tetragonal bismuth oxybromide, +1.5% uniaxial strain along [100], other dimensions held; r2SCAN+D3(BJ) (remark: doubtful); harmonic average of the effective mass of holes over crystal directions: 1.079 mₑ
Mg2CdZnS4 in Cm; r2SCAN; harmonic average of the effective mass of holes over crystal directions: 0.580 mₑ
V2O5, sheet, +2.4% uniaxial strain along a shortest lattice vector; PBE (remark: doubtful); harmonic average of the effective mass of holes over crystal directions: 5.138 mₑ
lead zirconate in Amm2, -2% biaxial strain in the (001) plane; PBE; harmonic average of the effective mass of holes over crystal directions: 0.600 mₑ; energy relative to the unstrained structure: 10.00 meV atom⁻¹; mean in-plane normal stress in the tension-positive convention: -5.225 GPa